DFT results

## monoclinic BeCuGaS3 (space group Cm, No. 8)
r2SCAN+SOC results
theoretical smallest direct gap: 1.748 eV

## orthorhombic yttrium(III) selenide (Y2Se3) (space group Fddd, No. 70)
DFT-PBEsol results
volume: 27.9 Å³/atom

## monoclinic MgHfSiO5 (space group Cc, No. 9), at 12 GPa
HSE06+BSE results
binding energy of the lowest direct exciton: 0.811 eV
refractive index at 589 nm with excitons: 1.906

## Pt2CoAl3 (space group P4/mmm), -1.5% uniaxial strain along [110]
DFT (r2SCAN) results
volume: 13.3 Å³/atom

## chalcopyrite magnesium germanium arsenide
DFT (LDA) results
formation energy: -0.24 eV/atom

## monoclinic SbTeCl (space group C2/m, No. 12), at the lattice parameters of SbSeCl
mBJ results
theoretical band gap: 0.26 eV

## orthorhombic MgZn2Te3 (space group C222_1, No. 20)
DFT (r2SCAN) results
volume: 30.3 Å³/atom

## tetragonal Zr4AgGa (space group I422, No. 97), under uniaxial strain of -1.6% in the [100] direction
hybrid DFT (HSE06) results
volume: 20.7 Å³/atom

## trigonal TaZrMoS6 (space group P3m1, No. 156)
PBEsol+DMFT results
largest lasting moment of a d shell in the paramagnet: 0.050 μB
largest instantaneous moment of a d shell: 1.768 μB
mass enhancement of the quasiparticles: 1.014

## tetragonal oxygen (O) (space group P4_2/mnm, No. 136), at 3 GPa
r2SCAN+D3(BJ) results
remark: doubtful: two programs disagree under rVV10
lowest optical phonon at the zone centre (negative if imaginary): 17.33 cm⁻¹

## trigonal RaPbSeO6 (space group P312, No. 149)
hybrid DFT (HSE06) results
theoretical band gap: 2.94 eV

## rhombohedral Sr2Ir3Cu (space group R-3m, No. 166)
DFT (r2SCAN) results
remark: doubtful
phonon-limited resistivity at 300 K: 144.4 μΩ cm

## trigonal Hf3V2CN4 (space group P3m1, No. 156), at the lattice parameters of Nb3V2CN4
HLE17 results
remark: doubtful
largest spin moment on one atom: 0.940 μB

## CaCoMnGe2 (space group I-4m2)
PBEsol+SOC results
density of states within about 0.2 eV of the Fermi level: 0.531 states/eV per atom
largest spin moment on one atom: 2.695 μB
largest orbital moment on one atom, in size: 0.040 μB

## orthorhombic Ir2RhAl3 (space group Cmmm, No. 65), -1% biaxial strain parallel to (001)
TPSS results
remark: doubtful: the average over energy may be far from the value at the Fermi level itself, and can even change the other way
density of states within about 0.2 eV of the Fermi level: 0.294 states/eV per atom

## orthorhombic CoNiB2 (space group Pmn2_1, No. 31)
DFT (r2SCAN) results
density of states within about 0.2 eV of the Fermi level: 0.412 states/eV per atom